compound  symmetry  theory  result
Hf4PdZn3  P4/mmm  r2SCAN meta-GGA  resistivity × MFP, worst axis 40.0 ×10⁻¹⁶ Ω m²; spin polarization of the current -1 %
CoPdIn2  P4/mmm  r2SCAN meta-GGA  resistivity × MFP, worst axis 18.8 ×10⁻¹⁶ Ω m²; spin polarization of the current 51 %
UCuP2  I4/mmm  r2SCAN meta-GGA  resistivity × MFP, worst axis 57.4 ×10⁻¹⁶ Ω m²; spin polarization of the current -63 %
YTiIr2Ga  I-4m2  r2SCAN meta-GGA  resistivity × MFP, worst axis 21.1 ×10⁻¹⁶ Ω m²
Sr2Ir3Al9  C2/c  r2SCAN meta-GGA  resistivity × MFP, worst axis 54.5 ×10⁻¹⁶ Ω m²
MgCo6As4  P-6m2  r2SCAN meta-GGA  resistivity × MFP, worst axis 138 ×10⁻¹⁶ Ω m²
Y3Ir2Pd  P4/mmm  r2SCAN meta-GGA  resistivity × MFP, worst axis 18.1 ×10⁻¹⁶ Ω m²
ordered Au3In0.75Ga0.25  P4/mmm  r2SCAN meta-GGA  resistivity × MFP, worst axis 10.5 ×10⁻¹⁶ Ω m²